Li<sub>2</sub>CoO<sub>2</sub>F in Cm / r²SCAN+U / ρ<sub>calc</sub> 4.26 g/cm3 / E<sub>hull</sub> (compound itself excluded from the hull) 22 meV/atom
KNa2Bi3 in Pmmm / r²SCAN+rVV10 / ρ<sub>calc</sub> 6.50 g/cm3 / E<sub>hull</sub> (compound itself excluded from the hull) 16 meV/atom / cohesive energy E<sub>c</sub> 2.21 eV per atom / electronic DOS g(E<sub>F</sub>) 0.32 per eV per atom
MoO<sub>3</sub>·2H<sub>2</sub>O in P2<sub>1</sub> / r²SCAN+rVV10 / ρ<sub>calc</sub> 2.78 g/cm3 / E<sub>hull</sub> (compound itself excluded from the hull) 17 meV/atom / cohesive energy E<sub>c</sub> 4.42 eV per atom [experiment: MoO3(H2O)2 (sidwillite, P21/c): density = 3.124 g/cm³]
GaPBr<sub>4</sub>Cl<sub>4</sub> in P-4m2 / r²SCAN+rVV10 / ρ<sub>calc</sub> 3.21 g/cm3 / cohesive energy E<sub>c</sub> 2.62 eV per atom
lithium manganese nitride LiMnN in R-3m / DFT-r2SCAN / ρ<sub>calc</sub> 4.13 g/cm3 / cohesive energy E<sub>c</sub> 3.71 eV per atom
LiCuWSe4 in I222 / r²SCAN+D4 / ρ<sub>calc</sub> 5.26 g/cm3 / E<sub>hull</sub> (compound itself excluded from the hull) 59 meV/atom
Heusler LuNi<sub>2</sub>Sn / r²SCAN+rVV10 / ρ<sub>calc</sub> 10.84 g/cm3 / E<sub>hull</sub> (compound itself excluded from the hull) 32 meV/atom / cohesive energy E<sub>c</sub> 4.98 eV per atom / electronic DOS g(E<sub>F</sub>) 0.58 per eV per atom
thallium gold telluride TlAu<sub>2</sub>Te<sub>2</sub> in I4/mmm / DFT-r2SCAN / ρ<sub>calc</sub> 10.27 g/cm3 / E<sub>hull</sub> (compound itself excluded from the hull) 144 meV/atom / cohesive energy E<sub>c</sub> 2.75 eV per atom / electronic DOS g(E<sub>F</sub>) 0.43 per eV per atom
ThCu2Ge2 in I4/mmm / DFT-r2SCAN / ρ<sub>calc</sub> 9.55 g/cm3 / E<sub>hull</sub> (compound itself excluded from the hull) -48 meV/atom / cohesive energy E<sub>c</sub> 4.81 eV per atom / electronic DOS g(E<sub>F</sub>) 0.31 per eV per atom
KTi3Bi5 in P6/mmm, no. 191 / r²SCAN+rVV10 / ρ<sub>calc</sub> 7.75 g/cm3 / E<sub>hull</sub> (compound itself excluded from the hull) -10 meV/atom / cohesive energy E<sub>c</sub> 3.48 eV per atom / electronic DOS g(E<sub>F</sub>) 0.54 per eV per atom
calcium mercury arsenide Ca<sub>2</sub>HgAs<sub>2</sub> in Cmc2<sub>1</sub> / r²SCAN+rVV10 / ρ<sub>calc</sub> 5.75 g/cm3 / E<sub>hull</sub> (compound itself excluded from the hull) 0 meV/atom / cohesive energy E<sub>c</sub> 3.29 eV per atom
IrP in P21/c / DFT-PBEsol / ρ<sub>calc</sub> 12.99 g/cm3 / electronic DOS g(E<sub>F</sub>) 0.28 per eV per atom
intermetallic Ti<sub>2</sub>NbAu in P4<sub>2</sub>/mmc / r²SCAN+rVV10 / ρ<sub>calc</sub> 9.55 g/cm3 / E<sub>hull</sub> (compound itself excluded from the hull) 14 meV/atom / cohesive energy E<sub>c</sub> 5.42 eV per atom / electronic DOS g(E<sub>F</sub>) 0.63 per eV per atom
Li2IrH2 in I4/mmm / DFT-r2SCAN / ρ<sub>calc</sub> 7.69 g/cm3 / E<sub>hull</sub> (compound itself excluded from the hull) 88 meV/atom / electronic DOS g(E<sub>F</sub>) 0.21 per eV per atom
S<sub>2</sub>I<sub>2</sub> in Aea2 / DFT-r2SCAN / ρ<sub>calc</sub> 3.18 g/cm3 / cohesive energy E<sub>c</sub> 2.01 eV per atom
BaSnGeF in P4/nmm / r²SCAN+rVV10 / ρ<sub>calc</sub> 5.93 g/cm3 / cohesive energy E<sub>c</sub> 4.44 eV per atom / electronic DOS g(E<sub>F</sub>) 0.148 per eV per atom